Crystal & System & Theory & Remark & Bond length Si-H [Å] & Bond length Si-Si [Å] & Bond length Si-C (to the adsorbate) [Å] \\
\hline
Si(100)-(2×1):H with H–Si–Si–H dimers & surface Si atom (bonded to H and 2 Si, and to C of the adsorbate; 0.1 Å above the adsorbate-free surface's top heavy atom) beside reacted COS (inserted into a surface Si-Si bond), at a coverage of 0.85/nm² & r2SCAN+rVV10 & other products may be lower & 1.49 & 2.35 & 1.94 \\